Y2S2Se in Immm / EV93 / mean high-frequency relative permittivity 5.757 / orientationally averaged refractive index in the long-wavelength limit 2.399
Y2Se3 in C2/c / PBEsol (remark: doubtful) / mean high-frequency relative permittivity 7.847 / orientationally averaged refractive index in the long-wavelength limit 2.801
cubic Be₃HgTe₄ in P4̄3m, (110) in-plane biaxial strain of +3% / LDA (remark: doubtful) / mean high-frequency relative permittivity 9.285 / orientationally averaged refractive index in the long-wavelength limit 3.047
hexagonal Y₃CuSnS₇ in P6₃, (0001) in-plane biaxial strain of +1% / r2SCAN+D3(BJ)-ATM / mean high-frequency relative permittivity 7.038 / orientationally averaged refractive index in the long-wavelength limit 2.653
KZnAuSe2 in Cmme / PBEsol (remark: doubtful) / mean high-frequency relative permittivity 6.566 / orientationally averaged refractive index in the long-wavelength limit 2.562
orthorhombic Ag₂GaAlO₄ in Pnnm / PBEsol (remark: doubtful) / mean high-frequency relative permittivity 6.164 / lattice thermal conductivity (κxx + κyy + κzz)/3 at 300 K 21.24 W/m·K / orientation-averaged phonon thermal conductivity at 300 K for isotopically pure material 21.56 W/m·K / orientationally averaged refractive index in the long-wavelength limit 2.483
tetragonal Cs₂PbCl₂Br₂ in I4/mmm / LDA (remark: doubtful) / mean high-frequency relative permittivity 3.316 / orientationally averaged refractive index in the long-wavelength limit 1.821
LiNbIrGa in F-43m / PBEsol (remark: doubtful) / mean high-frequency relative permittivity 24.39 / orientationally averaged refractive index in the long-wavelength limit 4.939
tetragonal TlInCd₂F₄Cl₂ in I4mm / LDA / mean high-frequency relative permittivity 3.793 / orientationally averaged refractive index in the long-wavelength limit 1.948
wurtzite-derived Mg2SbN3 in Cmc21 / PBEsol / mean high-frequency relative permittivity 5.585 / orientationally averaged refractive index in the long-wavelength limit 2.363
Cs2Rb2KNa3S4 in Fmm2 / PBEsol / mean high-frequency relative permittivity 3.796 / orientationally averaged refractive index in the long-wavelength limit 1.948
zinc-blende CdS in F-43m / PBEsol+D3(BJ) (remark: doubtful) / mean high-frequency relative permittivity 6.390 / orientationally averaged refractive index in the long-wavelength limit 2.528 [experimental value: electronic permittivity 5.27 (zincblende), refractive index 2.5 (hawleyite, at 589 nm)]
monoclinic Sc₂InAl₂N₅ in C2/m, (001) in-plane biaxial strain of -1% / r2SCAN+D3(BJ)-ATM / mean high-frequency relative permittivity 7.006 / orientationally averaged refractive index in the long-wavelength limit 2.647
tetragonal K₃InBr₄ in I4/mmm / r2SCAN / mean high-frequency relative permittivity 3.210 / orientationally averaged refractive index in the long-wavelength limit 1.792
orthorhombic YLuO₃ in Pnma, (001) in-plane biaxial strain of +1.5% / r2SCAN+D3(BJ)-ATM / mean high-frequency relative permittivity 4.125 / orientationally averaged refractive index in the long-wavelength limit 2.031
LiAgGa2Te4 in I-4 / PBEsol (remark: doubtful) / mean high-frequency relative permittivity 9.562 / orientationally averaged refractive index in the long-wavelength limit 3.092